Formula & System & Functional & Remark & ΔE_seg (bulk Mo substitutional reference, negative = exothermic segregation) [eV] \\
\hline
Re at the Σ13 (510)[001] symmetric tilt grain boundary in bcc Mo & substituting for Mo 3.5 Å from the boundary plane, one solute atom per 0.76 nm² & r²SCAN & this method missed its lab check & 0.03 \\